When cubic W (#223) (A15 structure, in shear on (001) along [010], other stresses relaxed) is calculated with r²SCAN, the W–W distance for the most elongated W–W neighbor pair under 0% shear strain is 2.823 Å, the W–W distance for the most elongated W–W neighbor pair under 1.4% shear strain is 2.841 Å, the W–W distance for the most elongated W–W neighbor pair under 3.5% shear strain is 2.868 Å, the W–W distance for the most elongated W–W neighbor pair under 7% shear strain is 2.915 Å, the W–W distance for the most elongated W–W neighbor pair under 10.5% shear strain is 2.963 Å and the W–W distance for the most elongated W–W neighbor pair under 14% shear strain is 3.012 Å.